Calculated properties

r2SCAN on HSE06 geometries run on α-Al₂O₃ (space group No. 167), Cr dopant on an Al site, charge +2, spin 1/2, about C1 symmetry, nucleus: Cr with 6 O at 1.68 to 1.98 Å, part of the defect and with the most spin (remark: not checked against measurements) finished: nuclear quadrupole coupling e²qQ/h of ⁵³Cr = -26.7 MHz